Computed values

The silicon–manganese complex (Si_Ga–Mn_Ga) in GaN (charge state +1, S = 2, approximately Cs symmetry) was studied in HSE06, where its total spin population on the Ga atoms equals 0.09 electrons, its total spin population on the Mn atoms equals 3.84 electrons, its total spin population on the N atoms equals 0.06 electrons and its total spin population on the Si atoms equals 0.01 electrons.
A vacancy of O next to a vacancy of O in InGaZnO4 (P2/m) (Ga and Zn ordered in rows, charge +1, spin 1/2, on the O site with 3 In and 1 Zn at a mean 2.12 Å and the O site with 3 In and 1 Zn at a mean 2.12 Å, about C2h symmetry) was studied in PBEsol on HSE06 geometries (remark: this charge is never the stable one), where its total spin population on the Ga atoms equals 0.04 electrons, its total spin population on the In atoms equals 0.35 electrons, its total spin population on the O atoms equals 0.46 electrons and its total spin population on the Zn atoms equals 0.14 electrons.
Gallium-site palladium in β-Ga2O3 (C2/m, #12) (charge -1, spin 1, on the Ga site with 6 O at a mean 2.00 Å, about Cs symmetry) was studied in PBEsol on HSE06 geometries, where its total spin population on the Ga atoms equals 0.05 electrons, its total spin population on the O atoms equals 0.69 electrons and its total spin population on the Pd atoms equals 1.26 electrons.